Substitutional Zn on the Cu site in spinel Cu2GeO4 (substitution level 1/8) was studied in PBEsol (remark: not the ground state; doubtful: it relaxed to a cell whose proportions differ from the given one's by over 8%), where its average DOS within approximately ±0.4 eV of the Fermi level equals 0.240 states/eV per atom, its spin polarization near the Fermi level equals -5.07 %, its total spin moment per cell equals 6.473 Bohr magnetons and its largest atomic spin magnetic moment equals 0.613 Bohr magnetons.
Substitutional vanadium on the Co site in AlCo2Ta (Fm-3m, #225) (substitution level 1/16) was studied in PBEsol (remark: doubtful), where its average DOS within approximately ±0.4 eV of the Fermi level equals 0.622 states/eV per atom, its spin polarization near the Fermi level equals 6.81 %, its total spin moment per cell equals 11.59 Bohr magnetons and its largest atomic spin magnetic moment equals 0.998 Bohr magnetons.